[HSE06 on r2SCAN geometries] InGaZnO4 in the amorphous state, O atom (neighbours Ga at 1.84 Å (which has 4 O), Ga at 1.84 Å (4 O), Zn at 2.03 Å (4 O); 3.77 Å from the defect) at an O vacancy (charge 0; the missing O was bonded to 1 In and 2 Ga; nearest metals Ga at 1.9 Å, In at 2.2 Å, Ga at 3.0 Å, In at 3.0 Å and Zn at 3.5 Å) (remark: such values missed their lab check; a learned potential made the glass; includes a lasting rearrangement of the glass): ¹⁷O quadrupolar coupling constant C_Q = 5.52 MHz, η_Q = 0.71